DFT results

formula & space group & system & theory & remark & formation energy [eV per atom] \\
\hline
orthorhombic La2 Li1 Mg1 Ru2 Si4 & C222 & - & DFT-HSE06 & doubtful: it includes the strain energy of another functional's geometry & -0.60 \\
trigonal Hg4 Mg1 Te8 Zn3 & P3m1 & - & PBEsol+D3(BJ) & doubtful: it includes the strain energy of another functional's geometry & -0.12 \\
orthorhombic Rh1 S1 Sb1 & Pmn2$_1$ & - & DFT-PBEsol & - & -0.61 \\
trigonal Hg2 Se3 Zn1 & P-3m1 & - & PET-OMAD-S (machine-learned potential) & - & -0.20 \\
TaIr6Ni2 & C2/m & - & DFT-PBEsol & - & -0.22 \\
hexagonal As1 Ca1 & P6$_3$/mmc & initial structure: wurtzite & r2SCAN+D3(BJ) & doubtful: it includes the strain energy of another functional's geometry & -0.72 \\
hexagonal Ba1 Sb1 & P-6m2 & - & DFT (LDA) & - & -0.99 \\
orthorhombic Au1 Ti2 V1 & Ama2 & - & vdW-DF3-opt1 & - & -0.30 \\